First-principles data

[r2SCAN] lautarite (calcium iodate): energy separation ΔE to the next valence band = 0.00 eV
[r2SCAN] HoPd2Ge in Pnma: E_f = -0.95 eV atom⁻¹